Calculated properties

## zinc-blende InP, Au at the In position (AuIn), charge +1, spin 3/2, about Td symmetry, nucleus: In with 4 P at 2.55 to 2.59 Å, 4.14 Å from the atom with the most spin, mean of 12 alike
DFT-HSE06 results
remark: the ground state is unsure
atomic spin population (Voronoi partitioning): 0.013 electrons
PAW-sphere s spin population of the atom: -0.002 electrons
p-projected spin magnetization within the atom's PAW sphere: 0.010 electrons
d contribution to the site's PAW-sphere spin magnetisation: 0.010 electrons

## β-Ga2O3 in C2/m, monoclinic, Hg at the Ga position (HgGa), charge +1, spin 1, on the Ga site with 6 O at a mean 2.00 Å, about Cs symmetry, nucleus: Ga with 6 O at 1.91 to 2.13 Å, 3.19 Å from the atom with the most spin, mean of 2 alike
DD-PBE0 on HSE06 geometries results
⁶⁹Ga quadrupole coupling constant: 13.8 MHz
atomic spin population (Voronoi partitioning): -0.004 electrons

## periclase (MgO), H–Ti complex (H_{i}–Ti_{Mg}), charge -1, spin 1, about C3v symmetry, nucleus: Ti with 1 H at 1.69 Å and 6 O at 2.23 to 2.25 Å, part of the defect and with the most spin
DD-PBE0 on HSE06 geometries results
atomic spin population (Voronoi partitioning): 1.647 electrons

## α-quartz SiO2(10-10) with 7.6 vicinal silanols per nm², after adsorbing 4.6 HF per nm², reaction HF(g) → HF(surface, split or whole), lateral cell area of 1.31 nm²
RPBE//r²SCAN+rVV10 results
remark: not checked against measurements
integral reaction energy at this coverage, averaged from zero coverage: -0.55 eV
mean reaction energy between 3.1 nm⁻² and this coverage: -0.67 eV

## diamond cubic Si in Fd-3m, Ga on Si's site next to Se on Si's site, charge 0, spin 1/2, about C3v symmetry, nucleus: Si with 4 Si at 2.36 Å, 4.49 Å from the atom with the most spin, mean of 3 alike
DFT-HSE06 results
remark: probably depends on the cell's size; the isotropic part lacks core polarization
smallest-magnitude principal value of the ²⁹Si hyperfine tensor: -10.0 MHz
²⁹Si hyperfine parameter A2 (principal values ordered by magnitude): -10.2 MHz
silicon-29 hyperfine interaction along the principal axis of strongest coupling: -10.3 MHz

## GaN (10-10) slab with every top Ga bonded to one NH2 and every top N to one H, plus 6.1 adsorbed HCl per nm², lateral cell area of 0.99 nm²
HSE06//r²SCAN+rVV10 results
ΔV_vac relative to the unmodified surface, referenced to the bulk-like potential in the slab interior: 1.20 eV

## non-crystalline InGaZnO4 with 6.9 surface OH per nm², reaction O-SiHCl2* + H2O → O-SiHCl(OH)* + HCl (co-reactant's ligand exchange; following O-H* + SiHCl3 → O-SiHCl2* + HCl; the grafted Si is bonded to one O of the surface), 1.16 nm² slab cell
transition-state theory on rev-vdW-DF2//r²SCAN+rVV10 results
remark: r2SCAN+rVV10 missed its lab check on barriers; a higher saddle may lie on the way; a lower path may exist; one patch of a glass that a learned potential made
log10 of the rate coefficient in s⁻¹ for crossing the barrier out of the adsorbed state at 300 °C: 1.7
log10 of the rate coefficient in s⁻¹ for crossing the barrier out of the adsorbed state at 400 °C: 3.2

## reaction of WBr5 with HI to form WBr4I and HBr in the gas phase
ωB97X-D3(BJ) results
d(W-Br) for the reacting bond of reactant 1: 2.39 angstrom
first-reactant Mayer bond order for the W–Br bond that undergoes reaction: 1.20
Hirshfeld partial charge on the W atom of the first reactant: 0.39 e
H–I bond length (reacting bond, second reactant): 1.61 angstrom
H-I Mayer BO (reacting bond, reactant 2): 0.99

## bare cubic TaN(100), distorted, F atom (bonded to Ta of the surface; one of 2 alike) of reacted CF2 (split into C (on N and Ta) and 2 × F (on Ta)), coverage 0.65 per nm²
r²SCAN ΔSCF on r²SCAN+rVV10 geometries results
remark: not checked against measurements; the thin slab distorts; the surface is metastable, as it has a lower form; the slab is probably too thin, so it may be 0.4 eV off; other products may be lower
F 1s BE shift (after adding the work function of the surface without adsorbates, reference: F attached to C in CF2 vapor): -7.94 eV
F 1s BE shift, initial-state part (adsorbate-free surface WF added, reference: F bonded to C in gas-phase CF2): -4.21 eV
F 1s BE shift due to final-state effects, referenced to F bound to C in CF2 vapor (WF of the adsorbate-free surface added to the BE): -3.73 eV

## the aqueous cleavage of the Zr-O bond of Zr(OH)3-OZr(OH)3 (a cluster model of ZrO2) by HO2⁻ (keeping its O-O bond), 3 further explicit waters, etchant at 1 mol/L, a path on which the metal first binds the new group
ωB97M-V/C-PCM//B3LYP-D4 results
remark: this method missed its lab check; in ωB97M-V/SMD it lies below a neighboring minimum, so is no barrier from that side; includes the metal's uptake of water; the metal may hold too few waters; forms with a further bridge, which can be much lower, were left out
free energy of the hydrogen-transfer transition state TS2 with respect to the isolated reactants at 25 °C: -185.8 kJ/mol

## neutral aqueous hydrolysis of GaCl2(H2O)–OGa(OH)2(H2O) (a cluster mimicking Ga2O3) at the Ga–O bond, 3 extra explicit H2O, pure water, hydrolysis reaction
PBE0-D3(BJ)/SMD//B3LYP-D4 results
remark: this method missed its lab check; includes the metal's uptake of water; the metal may hold too few waters; forms with a further bridge, which can be much lower, were left out
Gibbs free energy of association of the separated reactants into the reactant complex at 25 °C: -13.5 kJ/mol
ΔG‡ (Ga–O cleavage, 25 °C, vs. separated reactants): 21.3 kJ/mol
free energy of the product complex with respect to the isolated reactants at 25 °C: -9.3 kJ/mol

## α-Ge, S–Bi complex (SGe–BiGe), at the measured lattice, charge 0, spin 1/2, about Cs symmetry, nucleus: Ge with 4 Ge at 2.45 Å, 6.22 Å from the atom with the most spin
r²SCAN on HSE06 geometries results
remark: this charge is never the stable one; sensitive to the k-mesh
atomic spin population (Voronoi partitioning): 0.008 electrons

## bixbyite In2O3 in Ia-3, Se on O's site, net spin 0 μB at charge +2 and 1 μB at charge +1
DD-r²SCAN results
remark: one charge is never the lowest (negative U)
E(1+/2+) - E_VBM: 2.39 eV
E_CBM - E(1+/2+): 1.13 eV

## Si dangling bond (backed by three Si) with added S near the interface of SiO2 on Si0.75Ge0.25(001) strained to Si, 0.8 Å from interface 2 on the Si0.75Ge0.25 side
DFT-HSE06 results
remark: one site in one model; a lower structure may be missing; the passivant also bonds to other atoms; the defect moves or rebonds away from this site; a nearby site is lower; this method missed its lab check
trap energy ET − EV for the +1/0 transition, with respect to the Si0.75Ge0.25 valence band: 0.22 eV

## amorphous phase of In-Ga-Zn-O with 1:4:1 cation stoichiometry, Ga atom (bonded to 4 O; 2.76 Å from the defect) at an O vacancy (charge +2; the missing O was bonded to 2 Ga and 1 Zn; nearest metals Ga at 2.1 Å, Ga at 2.4 Å, Ga at 2.8 Å, Ga at 3.0 Å and Zn at 3.2 Å)
LAK on r²SCAN geometries results
remark: such values missed their lab check; a learned potential made the glass
⁷¹Ga quadrupolar coupling constant C_Q: 13.7 MHz

## breakup of surface-bound CC(O)O into adsorbed CO2 and a C adatom on the (10-15) face of ruthenium already carrying 14.8 oxygen atoms per square nanometer, simulation cell of 1.35 nm² in the surface plane
r²SCAN+rVV10//rev-vdW-DF2 results
remark: the same calculation in rev-vdW-DF2 missed its lab check on clean surfaces' barriers; the layer rearranges into a higher form than its reference, and a lower one may exist; the search may have missed a lower arrangement of the layer; it binds differently on the clean surface
ΔETS relative to the clean surface (gas-phase reference for both): 3.37 eV

## SiH3N(CH3)2 on Ru/Si-terminated CsCl-type RuSi(110) precovered with 12.3 O atoms per square nanometre, simulation cell of 0.97 nm² in the surface plane
optB88-vdW//rev-vdW-DF2 results
remark: the same calculation in rev-vdW-DF2 missed its lab check on clean surfaces; the surface itself rearranges; the layer rearranges into a lower form than its reference; an adsorbed state may be short-lived; it may split as it lands; the search may have missed a lower arrangement of the layer; may include a further rebuilding of the surface; it binds differently on the clean surface
ΔE_ads relative to the clean surface (positive = weaker adsorption): 1.34 eV

## clean Ir(111), band of the skeletal bend at CH bonded to two C and Ir (mixed with the symmetric Ir-C stretch of CH bonded to two C and Ir; the 4th highest in wavenumber of 4 such; 2 modes per cell) at the reacting site after the step RuCp2 → Ru(C5H5)* + C5H5*, lateral cell size 1.0 nm²
r²SCAN+rVV10 results
remark: such values missed their lab check in r2SCAN+rVV10; the product may have lower forms
lowest harmonic frequency in the band: 414 1/cm
max. harmonic freq. in the band: 436 1/cm

## Al(CH3CH(CH2)CH3)2Cp adsorbed on Al/Cu-terminated η2-CuAl(001) (axes b < c < a)
detailed balance with unit sticking on optB88-vdW//rev-vdW-DF2 results
remark: the same calculation in rev-vdW-DF2 missed its lab check on binding energies; an adsorbate's ring lies on the surface, and has nearly left its metal
log10 k_des (s⁻¹) at 200 °C: -0.2
log10 k_des (s⁻¹) at 300 °C: 3.5
log10 k_des (s⁻¹) at 400 °C: 6.0

## a Ge vacancy near the interface of Al2O3 on Ge(001), 3.3 Å into the Ge from interface 1, the upper (001) face of Ge against Al2O3, at a site bonded to 4 Ge
DFT-r2SCAN results
remark: one site in one model; not converged with the cell's size; the same calculation in HSE06 missed its lab check
effective electron correlation energy, U_eff, of the defect in charge state -3: 0.25 eV

## amorphous Ga-Zn oxide (Ga:Zn = 1:1), O atom (bonded to 2 Ga and 1 Zn; 3.14 Å from the defect) at an O vacancy holding one H (charge -1; as H on metal; the missing O was bonded to 2 Ga and 1 Zn; nearest metals Ga at 1.2 Å, Ga at 1.8 Å, Zn at 2.1 Å, Ga at 3.4 Å and Ga at 3.7 Å)
DFT-r2SCAN results
remark: such values missed their lab check; a learned potential made the glass; metals trap two of the electrons
¹⁷O quadrupolar coupling constant C_Q: 6.20 MHz
asymmetry parameter η of the electric field gradient tensor: 0.44

## cubic OsSi in Pm-3m, cubic, vacancy–O complex (V_{Si}–O_{i})
RPBE + defect scattering theory results
remark: not checked against measurements; spin-orbit coupling would change it
residual resistivity per atomic percent in the dilute limit: 43.3 μΩ cm per at.%

## zircon-type HfSiO4, P–P complex (PSi–PSi), charge -1, spin 1/2, about C1 symmetry, nucleus: P with 4 O at 1.68 to 1.74 Å and 1 P at 2.23 Å, part of the defect and with the most spin
DD-PBE0 on HSE06 geometries results
remark: this charge is never the stable one
atomic spin population (Voronoi partitioning): 0.455 electrons

## pristine (10-10) facet of β-phase Si3N4, N atom (in C2H6N; bonded to 2 C, and to Si of the surface) of reacted Hf(NMe2)4 (split into C6H17HfN3 (on N and Si), H (on N) and C2H6N (on Si)), coverage 0.76 × 10¹⁴ cm⁻²
r²SCAN ΔSCF on r²SCAN+rVV10 geometries results
remark: not checked against measurements; other products may be lower
N 1s XPS peak shift in binding energy, with N bonded to 2 C and one Hf in vapor-phase Hf(NMe2)4 set to zero: 1.70 eV
initial-state term of ΔEB(N 1s), referenced to N coordinated to 2 C and Hf in the free Hf(NMe₂)₄ molecule: 2.44 eV
electronic relaxation contribution to the nitrogen 1s core-electron binding energy shift relative to N bound to 2 C and Hf in gas-phase Hf[N(CH3)2]4: -0.74 eV